DFT results

- La3Si3Cl2 [C2/m, no. 12], (001)-oriented surface, top layer Si, then Cl: r2SCAN+rVV10 directionally averaged tensile surface stress 1.5 N/m
- Mn3CrS6 [R-3], (0001) surface, ending in half a plane of Cr over 3 S: r²SCAN directionally averaged tensile surface stress 0.3 N/m
- Ru2SrP2 [I4/mmm, no. 139], (001)-oriented surface, top layer a half-occupied layer of Sr, then P: r²SCAN directionally averaged tensile surface stress 1.0 N/m
- ScPd [Pm-3m], (111) surface, ending in half a plane of Pd over Sc: r²SCAN directionally averaged tensile surface stress 1.7 N/m
- cubic double perovskite strontium iron molybdate, (111)-oriented surface, top layer a half-occupied layer of Fe, then SrO3: r²SCAN directionally averaged tensile surface stress -1.0 N/m
- Ba5P9 [Fdd2, no. 43], (010)-oriented surface, top layer Ba, then 2 P: r2SCAN+rVV10 directionally averaged tensile surface stress 0.6 N/m
- Nb2CP MAX phase, (10-10)-oriented surface, top layer P (out of Nb2P), then 2 Nb (out of Nb2P) and 2 C: r²SCAN directionally averaged tensile surface stress 1.5 N/m
- Ir2CaSr3O9 [P21/c, no. 14], (100)-oriented surface, top layer a half-occupied layer of Ca, then O and Sr: r²SCAN directionally averaged tensile surface stress 0.8 N/m
- sodium hexahydroxostannate(IV) (Na2Sn(OH)6) [R-3, no. 148], (0001)-oriented surface, top layer 3 H, then 3 O: r2SCAN+rVV10 directionally averaged tensile surface stress 0.1 N/m
- CeCo3B2 [P6/mmm], (0001) surface, ending in half a plane of CeB2 over 3 Co: r²SCAN directionally averaged tensile surface stress 1.4 N/m
- GaMg6Ge2 [Immm, no. 71], (001)-oriented surface, top layer a half-occupied layer of Mg2Ga, then Mg2Ge: r²SCAN directionally averaged tensile surface stress 0.3 N/m
- Sc2GeS4 [Pnma, no. 62], (001)-oriented surface, top layer S, then Ge: r²SCAN directionally averaged tensile surface stress 0.5 N/m
- sodium lutetium sulfide (NaLuS2) [R-3m, no. 166], (10-11)-oriented surface, top layer a half-occupied layer of Na, then S: r²SCAN directionally averaged tensile surface stress 0.2 N/m
- Hf5Si3 [P63/mcm, no. 193], (0001)-oriented surface, top layer a half-occupied layer of Hf, then Hf3Si3: r²SCAN directionally averaged tensile surface stress 2.0 N/m
- GaHfCo2 [Fm-3m, no. 225], (110)-oriented surface, top layer GaHfCo2, then GaHfCo2: r²SCAN directionally averaged tensile surface stress 2.6 N/m
- β-molybdenum diboride, (10-11)-oriented surface, top layer B, then B and Mo: r²SCAN directionally averaged tensile surface stress 2.3 N/m
- Y6As3PSe2 [C2/m, no. 12], (001)-oriented surface, top layer a half-occupied layer of As, then Y and Se: r²SCAN directionally averaged tensile surface stress 0.3 N/m
- Ag6SbF12 [R-3, no. 148], (11-20)-oriented surface, top layer AgF, then AgF and 2 F: r²SCAN directionally averaged tensile surface stress 0.1 N/m
- C8H10K2N2Zn [C2/c, no. 15], (010)-oriented surface, top layer 2 H, then a half-occupied layer of H and 2 C: r2SCAN+rVV10 directionally averaged tensile surface stress 0.0 N/m
- InIr2RhMg2Y3 [Amm2, no. 38], (010)-oriented surface, top layer Y, then Ir: r²SCAN directionally averaged tensile surface stress 0.6 N/m
- Mn2TaB4 [Immm, no. 71], (011)-oriented surface, top layer a half-occupied layer of Ta, then Mn: r²SCAN directionally averaged tensile surface stress 1.1 N/m
- cementite-type triiron boride, (100)-oriented surface, top layer Fe, then B: r²SCAN directionally averaged tensile surface stress 2.0 N/m
- Ir2LaGe2 [P4/nmm, no. 129], (100)-oriented surface, top layer Ir2LaGe2, then Ir2LaGe2: r²SCAN directionally averaged tensile surface stress 2.4 N/m
- monoclinic InVO4 [C2/m], (110) surface, ending in O over O and In: r²SCAN directionally averaged tensile surface stress 1.9 N/m
- Ba2(O2)F2 [C2/m], (001) surface, ending in F over Ba: r²SCAN directionally averaged tensile surface stress 0.9 N/m
- BaPd2Se4 [P21/m], (001) surface, ending in BaSe over Se: r2SCAN+rVV10 directionally averaged tensile surface stress 0.1 N/m
- PdAl2 [Fm-3m], (100) surface, ending in half a plane of Pd over 2 Al: r²SCAN directionally averaged tensile surface stress 0.9 N/m
- piemontite (Ca2MnAl2Si3O13H), (001)-oriented surface, top layer a half-occupied layer of Al, then CaO: r2SCAN+U directionally averaged tensile surface stress 1.2 N/m
- Tl5Pr3 [Cmcm, no. 63], (111)-oriented surface, top layer Pr, then Pr and 2 Tl: r²SCAN directionally averaged tensile surface stress 1.3 N/m
- ZrNiGa2 [I4mm], (110) surface, ending in half a plane of Ni2Ga4 over Zr: r²SCAN directionally averaged tensile surface stress 2.4 N/m
- In3Pt2PdSc3 [P-62m, no. 189], (10-10)-oriented surface, top layer a half-occupied layer of ScPdIn, then In: r²SCAN directionally averaged tensile surface stress 0.8 N/m
- α-ZnP2 [P43212], (101) surface, ending in ZnP over P: r²SCAN directionally averaged tensile surface stress 1.0 N/m